Calculated properties

Formula  Space group  Functional  Result
Ag4CuPd4  I4/mmm, No. 139  r²SCAN  plasma frequency 5.92 eV; rms Fermi velocity 8.45 ×10⁵ m/s; resistivity times mean free path 12.2 ×10⁻¹⁶ Ω m²; lowest plasma frequency 5.83 eV; highest plasma frequency 5.96 eV; resistivity times mean free path along best axis 12.0 ×10⁻¹⁶ Ω m²
RuNa4H6  R-3c, No. 167  r²SCAN  field gradient Vzz (Ru) 1.04 ×10²¹ V/m²; field gradient's asymmetry (Ru) 0.00; quadrupole coupling size (Ru) 11.6 MHz; highest NQR line (Ru) 3.47 MHz; field gradient Vzz (H) 0.83 ×10²¹ V/m²; field gradient's asymmetry (H) 0.08
C12H12N2O4S2  C2/c  r²SCAN+rVV10  electrons per atom (filled shells, C 2p) 2.6; band centre from the valence band top (filled shells, C 2p) -5.55 eV; electrons per atom (filled shells, H 1s) 0.6; band centre from the valence band top (filled shells, H 1s) -6.07 eV; electrons per atom (filled shells, O 2p) 4.3; band centre from the valence band top (filled shells, O 2p) -4.37 eV
ZrBaSi2O7  C2, No. 5  r²SCAN  bulk modulus 133 GPa